With r2SCAN, we obtain for LaSi2 in No. 191 a phonon-limited resistivity at 300 K of 32 μΩ cm. Experimentally, LaSi2 (tetragonal, I41/amd) has a resistivity of 236 μΩ cm.
Calculations on BaZnPF in P4/nmm with r2SCAN yield an electronic permittivity by r2SCAN of 6.40.
With r2SCAN, we obtain for Zr2ReIn in No. 123 a formation energy of -0.4 eV/atom.
With HSE06, we obtain for CaTiN2 in No. 129 a computed band gap of 2.0 eV.
Calculations on CaOs2Si2 in No. 139 with phonons alone in PBEsol, at 300 K yield a mean free path of electrons at 300 K of 8.3 nm.
With linear response in PBEsol, we obtain for Ti2Be in No. 140 an electron-phonon coupling λ of 0.35.
With PBEsol, we obtain for ZrCd2Pb in No. 123 a logarithmic mean energy of the phonons that couple of 11.9 meV, a London penetration depth without defects of 43 nm, a coherence length without defects of 3708 nm and a product of λ and the phonons' mean square energy of 75 meV².
With r2SCAN+rVV10, we obtain for Ge2PoI2 in No. 160 a lowest optical vibration at Γ of 22 cm⁻¹, a highest vibration at Γ, with the longitudinal shift of 194 cm⁻¹ and a mean frequency of the polar vibrations of 40 cm⁻¹.